DFT results

- monoclinic Na3ScSb2Te6 in C2/m: r2SCAN+rVV10 magnitude of the Sb quadrupole coupling constant 2.95 MHz, frequency of the uppermost Sb NQR line 0.885 MHz
- orthorhombic ZrCo5P2 in Immm: r²SCAN formation energy per atom -0.5 eV atom⁻¹
- orthorhombic MgTi2 in Cmcm: r²SCAN bulk modulus 77 GPa
- orthorhombic BaCuMnSe3 in Cmcm: r²SCAN electric field gradient (EFG) V_zz at barium nuclei 3.98 ×10²¹ V/m², Ba quadrupolar asymmetry parameter η_Q 0.20, magnitude of the Ba quadrupole coupling constant 22.7 MHz, frequency of the uppermost Ba NQR line 11.4 MHz, electric field gradient (EFG) V_zz at copper nuclei -1.40 ×10²¹ V/m², Cu quadrupolar asymmetry parameter η_Q 0.39
- orthorhombic Sc2PdB6 in Pbam: r²SCAN bulk modulus 204 GPa
- orthorhombic NbW2Mo3 in Cmmm: r²SCAN unscreened plasma frequency 6.83 eV, v_F,rms 8.08 ×10⁵ m/s, ρ_0 × λ 9.24 ×10⁻¹⁶ Ω m², smallest intraband plasma frequency 6.59 eV, highest plasma frequency ω_p in any direction 7.03 eV, resistivity × MFP along the best axis 8.59 ×10⁻¹⁶ Ω m²
- Ba5In4Te4S7 in Imm2: r2SCAN+rVV10 Pugh ratio (K/G) 2.14, speed of sound (longitudinal) 3.47 km s⁻¹, shear wave velocity 1.86 km s⁻¹, average sound velocity 2.08 km s⁻¹, θ_D 196 K, theoretical minimum κ_L 0.40 W/(m K)
- Ti(AsO4)F in C2/c: r²SCAN atomic volume 13 A^3/atom